Simulation summary

With r2SCAN, we obtain for an O atom (bonded to 2 In and 1 Zn; to 3 In and 1 Zn without the defect; 3.67 Å from the defect) at interstitial H (charge +1; as a hydroxyl; nearest metals In at 2.6 Å, In at 2.6 Å, In at 2.6 Å, In at 2.8 Å and Zn at 2.8 Å) in non-crystalline In-Zn oxide of metal composition In:Zn = 5:1 (remark: such values missed their lab check; a learned potential made the glass; includes a lasting rearrangement of the glass) a ¹⁷O QCC (C_Q) of 5.37 MHz and a quadrupole asymmetry parameter η of 0.42.
With r2SCAN, we obtain for an O atom (neighbours Ga at 1.86 Å (which has 4 O), Ga at 1.89 Å (4 O), In at 2.17 Å (4 O); 2.4 Å from the defect) at an O vacancy (charge 0; the missing O was bonded to 2 In and 1 Ga; nearest metals In at 1.4 Å, In at 2.3 Å, Ga at 2.4 Å, In at 3.1 Å and Zn at 3.2 Å) in melt-quenched amorphous InGaZnO₄ (quench rate 3 K/ps) (remark: such values missed their lab check; a learned potential made the glass) a ¹⁷O QCC (C_Q) of 4.30 MHz and a quadrupole asymmetry parameter η of 0.45.
Calculations on an O atom (bonded to 3 Ga at 1.83 to 2.18 Å) in non-crystalline Ga₂O₃ (quenched structure 8, no defects) with r2SCAN with semicore states (remark: such values missed their lab check; a learned potential made the glass) yield a ¹⁷O QCC (C_Q) of 5.97 MHz.
With r2SCAN with semicore states, we obtain for an O atom (bonded to 2 In and 1 Ga at 1.83 to 2.18 Å) in amorphous InGaZnO_x (In/Ga/Zn molar ratio 3/2/1) (quenched structure 3, no defects) (remark: such values missed their lab check; a learned potential made the glass) a ¹⁷O QCC (C_Q) of 4.45 MHz.
With LAK on r2SCAN geometries, we obtain for an O atom (bonded to 3 In and 1 Ga at 1.88 to 2.29 Å) in amorphous InGaZnO_x (In/Ga/Zn molar ratio 3/1/1) (quenched structure 6, no defects) (remark: such values missed their lab check; a learned potential made the glass) a ¹⁷O QCC (C_Q) of -2.34 MHz.
Calculations on an O atom (bonded to 1 In and 2 Ga; 3.09 Å from the defect) at an O vacancy holding one H (charge +1; as H on metal; the missing O was bonded to 3 Ga; nearest metals Ga at 1.7 Å, Ga at 2.0 Å, Ga at 2.3 Å, Ga at 3.3 Å and In at 3.5 Å) in amorphous In-Ga oxide (In:Ga = 1:1) with r2SCAN (remark: such values missed their lab check; a learned potential made the glass) yield a ¹⁷O QCC (C_Q) of 5.30 MHz and a quadrupole asymmetry parameter η of 0.62.
With HSE06 on r2SCAN geometries, we obtain for an O atom (bonded to 3 In; to 4 In without the defect; 3.91 Å from the defect) at interstitial H (charge +1; as a hydroxyl; nearest metals In at 2.4 Å, In at 2.6 Å, In at 2.7 Å, In at 2.8 Å and In at 3.1 Å) in amorphous InGaZnO_x (In/Ga/Zn molar ratio 10/1/1) (remark: such values missed their lab check; a learned potential made the glass) a ¹⁷O QCC (C_Q) of 4.29 MHz.
Calculations on an O atom (bonded to 1 In and 3 Zn; 3.50 Å from the defect) at an O vacancy holding one H (charge +1; as H on metal; the missing O was bonded to 1 In and 3 Zn; nearest metals Zn at 2.1 Å, Zn at 2.2 Å, Zn at 2.4 Å, In at 2.4 Å and Zn at 3.1 Å) in amorphous In-Zn oxide (In:Zn = 1:5) with r2SCAN (remark: such values missed their lab check; a learned potential made the glass) yield a ¹⁷O QCC (C_Q) of 2.16 MHz and a quadrupole asymmetry parameter η of 0.72.
Calculations on an O atom (bonded to 3 In; 1.73 Å from the defect) at interstitial H (charge -1; as a hydroxyl; nearest metals Zn at 2.4 Å, In at 2.8 Å, In at 2.9 Å, In at 3.0 Å and In at 3.1 Å) in amorphous In-Zn oxide (In:Zn = 2:1) with LAK on r2SCAN geometries (remark: such values missed their lab check; a learned potential made the glass; metals trap two of the electrons, and in HSE06 such forms are almost never as stable as charge +1; the sign means little, as η is near 1) yield a ¹⁷O QCC (C_Q) of 2.00 MHz.
With LAK on r2SCAN geometries, we obtain for an O atom (neighbours Zn at 1.91 Å (which has 5 O), Zn at 1.93 Å (5 O), Zn at 1.95 Å (5 O), Ga at 2.08 Å (5 O); 3.65 Å from the defect) at an O vacancy holding one H (charge +1; as H on metal; the missing O was bonded to 2 In and 2 Zn; nearest metals Zn at 2.0 Å, In at 2.1 Å, In at 2.1 Å, Ga at 3.7 Å and Ga at 3.7 Å) in amorphous InGaZnO_x (In/Ga/Zn molar ratio 5/1/6) (remark: such values missed their lab check; a learned potential made the glass; includes a lasting rearrangement of the glass) a ¹⁷O QCC (C_Q) of -2.32 MHz and a quadrupole asymmetry parameter η of 0.47.
With LAK on r2SCAN geometries, we obtain for an O atom (bonded to 2 Ga and 1 Zn; 3.03 Å from the defect) at an O vacancy (charge +2; the missing O was bonded to 2 Ga and 1 Zn; nearest metals Zn at 1.8 Å, Ga at 2.1 Å, Ga at 2.6 Å, Zn at 3.0 Å and Ga at 3.3 Å) in non-crystalline Ga-Zn oxide of metal composition Ga:Zn = 2:1 (remark: such values missed their lab check; a learned potential made the glass) a ¹⁷O QCC (C_Q) of 5.57 MHz.
With LAK on r2SCAN geometries, we obtain for an O atom (bonded to 3 Ga; to 2 Ga without the defect; 2.60 Å from the defect) at interstitial H (charge -1; as H on metal; nearest metals Ga at 1.5 Å, Zn at 2.1 Å, Ga at 2.7 Å, Zn at 2.9 Å and Ga at 3.1 Å) in non-crystalline Ga-Zn oxide of metal composition Ga:Zn = 1:1 (remark: such values missed their lab check; a learned potential made the glass; usually not the lowest form at this charge; includes a lasting rearrangement of the glass; the sign means little, as η is near 1) a ¹⁷O QCC (C_Q) of -3.23 MHz.
With r2SCAN with semicore states, we obtain for an O atom (bonded to 3 In and 1 Ga at 1.91 to 2.21 Å) in amorphous In-Ga oxide (In:Ga = 1:2) (defect-free, quenched sample 5) (remark: such values missed their lab check; a learned potential made the glass) a ¹⁷O QCC (C_Q) of 1.39 MHz.
With LAK on r2SCAN geometries, we obtain for an O atom (bonded to 4 In at 2.06 to 2.22 Å) in non-crystalline In-Ga oxide of metal composition In:Ga = 2:1 (quenched structure 4, no defects) (remark: such values missed their lab check; a learned potential made the glass) a ¹⁷O QCC (C_Q) of 2.31 MHz.
Calculations on an O atom (bonded to 4 Zn; 3.05 Å from the defect) at an O vacancy holding one H (charge +1; as H on metal; the missing O was bonded to 1 Ga and 3 Zn; nearest metals Zn at 1.9 Å, Ga at 2.0 Å, Zn at 2.0 Å, Zn at 2.4 Å and Zn at 3.1 Å) in non-crystalline Ga-Zn oxide of metal composition Ga:Zn = 1:5 with HSE06 on r2SCAN geometries (remark: such values missed their lab check; a learned potential made the glass) yield a ¹⁷O QCC (C_Q) of -1.85 MHz.
With r2SCAN, we obtain for an O atom (bonded to 1 In, 1 Ga and 1 Zn; 3.25 Å from the defect) at interstitial H (charge -1; as a hydroxyl; nearest metals Ga at 2.3 Å, Zn at 2.4 Å, In at 3.0 Å, Ga at 3.1 Å and In at 3.1 Å) in amorphous InGaZnO_x (In/Ga/Zn molar ratio 1/1/2) (remark: such values missed their lab check; a learned potential made the glass; it may ionize in a larger cell; metals trap two of the electrons, and in HSE06 such forms are almost never as stable as charge +1) a ¹⁷O QCC (C_Q) of 4.32 MHz and a quadrupole asymmetry parameter η of 0.28.
With r2SCAN, we obtain for an O atom (bonded to 2 In and 1 Zn; 2.81 Å from the defect) at an O vacancy with one H 2.8 Å away (charge -1; as H on metal; the missing O was bonded to 3 In; the metals nearest to the vacant site are In at 1.9 Å, In at 2.0 Å, In at 2.5 Å, In at 3.1 Å and In at 3.2 Å) in amorphous InGaZnO_x (In/Ga/Zn molar ratio 4/2/3) (remark: such values missed their lab check; a learned potential made the glass; metals trap two of the electrons, and in HSE06 such forms are almost never as stable as charge +1) a ¹⁷O QCC (C_Q) of 5.15 MHz and a quadrupole asymmetry parameter η of 0.62.
With HSE06 on r2SCAN geometries, we obtain for an O atom (bonded to 1 Ga and 3 Zn; 3.42 Å from the defect) at interstitial H (charge -1; as a hydroxyl; nearest metals Zn at 2.6 Å, Zn at 2.6 Å, Zn at 2.6 Å, Ga at 2.6 Å and Zn at 2.8 Å) in amorphous InGaZnO_x (In/Ga/Zn molar ratio 1/3/6) (remark: such values missed their lab check; a learned potential made the glass; it may ionize in a larger cell; metals trap two of the electrons, and in HSE06 such forms are almost never as stable as charge +1; includes a lasting rearrangement of the glass) a ¹⁷O QCC (C_Q) of -3.01 MHz.
With r2SCAN, we obtain for an O atom (bonded to 1 In and 2 Ga; 3.02 Å from the defect) at interstitial H (charge -1; as a hydroxyl; nearest metals Ga at 2.4 Å, Zn at 2.6 Å, In at 3.0 Å, Ga at 3.1 Å and Ga at 3.5 Å) in amorphous InGaZnO_x (In/Ga/Zn molar ratio 1/2/1) (remark: such values missed their lab check; a learned potential made the glass; it may ionize in a larger cell; metals trap two of the electrons, and in HSE06 such forms are almost never as stable as charge +1) a ¹⁷O QCC (C_Q) of 4.30 MHz and a quadrupole asymmetry parameter η of 0.54.
With r2SCAN, we obtain for an O atom (bonded to 2 In and 1 Zn; 2.64 Å from the defect) at an O vacancy (charge +2; the missing O was bonded to 1 In and 3 Zn; nearest metals Zn at 2.2 Å, Zn at 2.2 Å, In at 2.6 Å, Zn at 2.6 Å and Zn at 3.5 Å) in amorphous In-Zn oxide (In:Zn = 1:3) (remark: such values missed their lab check; a learned potential made the glass) a ¹⁷O QCC (C_Q) of -4.22 MHz and a quadrupole asymmetry parameter η of 0.66.
Calculations on an O atom (bonded to 3 Ga at 1.83 to 1.99 Å) in non-crystalline Ga-Zn oxide of metal composition Ga:Zn = 5:1 (quenched structure 6, no defects) with LAK on r2SCAN geometries (remark: such values missed their lab check; a learned potential made the glass) yield a ¹⁷O QCC (C_Q) of 5.52 MHz.
Calculations on an O atom (bonded to 1 In and 2 Ga; to 3 In and 1 Ga without the defect; 1.88 Å from the defect) at an O vacancy (charge +2; the missing O was bonded to 2 In and 2 Ga; nearest metals Ga at 2.0 Å, Ga at 2.1 Å, In at 2.6 Å, In at 2.7 Å and In at 3.6 Å) in non-crystalline In-Ga oxide of metal composition In:Ga = 3:1 with r2SCAN (remark: such values missed their lab check; a learned potential made the glass) yield a ¹⁷O QCC (C_Q) of 5.93 MHz and a quadrupole asymmetry parameter η of 0.34.
With HSE06 on r2SCAN geometries, we obtain for an O atom (bonded to 1 Ga and 3 Zn; 3.20 Å from the defect) at an O vacancy (charge +2; the missing O was bonded to 1 Ga and 3 Zn; nearest metals Zn at 2.1 Å, Zn at 2.3 Å, Zn at 2.5 Å, Ga at 3.1 Å and Zn at 3.3 Å) in amorphous Ga-Zn oxide (Ga:Zn = 1:2) (remark: such values missed their lab check; a learned potential made the glass; includes a lasting rearrangement of the glass) a ¹⁷O QCC (C_Q) of 2.75 MHz.
Calculations on an O atom (bonded to 2 In and 2 Zn; 2.88 Å from the defect) at interstitial H (charge -1; as H on metal; nearest metals In at 1.9 Å, Zn at 2.0 Å, In at 2.2 Å, In at 3.0 Å and In at 3.4 Å) in non-crystalline In-Zn oxide of metal composition In:Zn = 1:1 with r2SCAN (remark: such values missed their lab check; a learned potential made the glass; usually not the lowest form at this charge; includes a lasting rearrangement of the glass; the sign means little, as η is near 1) yield a ¹⁷O QCC (C_Q) of -3.17 MHz and a quadrupole asymmetry parameter η of 0.95.
Calculations on an O atom (bonded to 1 Ga and 2 Zn; 2.89 Å from the defect) at an O vacancy holding two H (charge 0; as two H on metals; the missing O was bonded to 3 Ga; nearest metals Ga at 2.1 Å, Ga at 2.3 Å, Ga at 2.9 Å, Zn at 3.0 Å and Ga at 3.2 Å) in amorphous InGaZnO_x (In/Ga/Zn molar ratio 1/4/1) with HSE06 on r2SCAN geometries (remark: such values missed their lab check; a learned potential made the glass; includes a lasting rearrangement of the glass) yield a ¹⁷O QCC (C_Q) of 5.03 MHz.
Calculations on an O atom (bonded to 1 Ga and 2 Zn at 1.83 to 1.98 Å) in amorphous In-Ga-Zn oxide (In:Ga:Zn = 1:1:4) (defect-free, quenched sample 6) with r2SCAN with semicore states (remark: such values missed their lab check; a learned potential made the glass) yield a ¹⁷O QCC (C_Q) of 4.74 MHz.
With r2SCAN, we obtain for an O atom (bonded to 1 In, 1 Ga and 1 Zn; to 2 In, 1 Ga and 1 Zn without the defect; 2.39 Å from the defect) at an O vacancy (charge +2; the missing O was bonded to 2 In and 1 Zn; nearest metals Zn at 2.3 Å, In at 2.3 Å, In at 2.8 Å, In at 3.1 Å and In at 3.2 Å) in amorphous In-Ga-Zn oxide (In:Ga:Zn = 2:1:3) (remark: such values missed their lab check; a learned potential made the glass) a ¹⁷O QCC (C_Q) of 4.74 MHz and a quadrupole asymmetry parameter η of 0.74.
Calculations on an O atom (bonded to 2 In and 2 Zn at 1.89 to 2.15 Å) in amorphous In-Ga-Zn oxide (In:Ga:Zn = 2:1:2) (defect-free, quenched sample 6) with r2SCAN with semicore states (remark: such values missed their lab check; a learned potential made the glass) yield a ¹⁷O QCC (C_Q) of 2.31 MHz.
With LAK on r2SCAN geometries, we obtain for an O atom (bonded to 1 In, 1 Ga and 1 Zn; 3.65 Å from the defect) at interstitial H (charge +1; as a hydroxyl; nearest metals Zn at 2.5 Å, In at 2.7 Å, Zn at 2.7 Å, In at 2.8 Å and Ga at 3.1 Å) in amorphous InGaZnO_x (In/Ga/Zn molar ratio 2/3/1) (remark: such values missed their lab check; a learned potential made the glass; includes a lasting rearrangement of the glass) a ¹⁷O QCC (C_Q) of 4.24 MHz.
With r2SCAN, we obtain for an O atom (bonded to 3 In; to 3 In and 1 Zn without the defect; 2.58 Å from the defect) at an O vacancy holding one H (charge +1; as H on metal; the missing O was bonded to 3 In; nearest metals In at 2.1 Å, In at 2.2 Å, In at 2.9 Å, In at 3.7 Å and In at 3.7 Å) in amorphous In-Ga-Zn oxide (In:Ga:Zn = 4:1:1) (remark: such values missed their lab check; a learned potential made the glass) a ¹⁷O QCC (C_Q) of 4.88 MHz and a quadrupole asymmetry parameter η of 0.26.
With LAK on r2SCAN geometries, we obtain for an O atom (bonded to 3 In and 1 Zn; 3.24 Å from the defect) at an O vacancy (charge +2; the missing O was bonded to 2 In and 2 Zn; nearest metals Zn at 2.4 Å, In at 2.6 Å, Zn at 2.6 Å, In at 2.7 Å and In at 3.3 Å) in amorphous In-Ga-Zn oxide (In:Ga:Zn = 5:1:3) (remark: such values missed their lab check; a learned potential made the glass; includes a lasting rearrangement of the glass) a ¹⁷O QCC (C_Q) of 1.46 MHz.
Calculations on an O atom (bonded to 2 In and 1 Ga; 1.52 Å from the defect) at interstitial H (charge +1; as a hydroxyl; nearest metals Ga at 2.3 Å, Ga at 2.5 Å, In at 2.8 Å, Ga at 2.8 Å and In at 3.3 Å) in non-crystalline In-Ga oxide of metal composition In:Ga = 1:5 with r2SCAN (remark: such values missed their lab check; a learned potential made the glass; includes a lasting rearrangement of the glass) yield a ¹⁷O QCC (C_Q) of -3.18 MHz and a quadrupole asymmetry parameter η of 0.78.